First-principles data

cesium nitrite (space group Amm2) was studied in DD-r2SCANH with spin-orbit coupling, where its excess of the least direct gap over the band gap by DD-r2SCANH equals 0.51 eV.

Cl1 Mo1 Nb1 O5 (space group Pm) was studied in r2SCAN+rVV10, where its volume equals 15.6 Å³/atom.

Within r2SCAN+rVV10 with independent particles and HSE06's gap, where absorption reaches 1 per μm, Cl6 I5 Nb1 (space group P-1) (remark: by direct transitions alone, 0.10 eV above the indirect gap) is found to have a photon energy at which absorption reaches 1 per μm of 2.03 eV.

Cl1 F2 N1 O2 (space group P1) was studied in HSE06, where its calculated band gap equals 4.22 eV.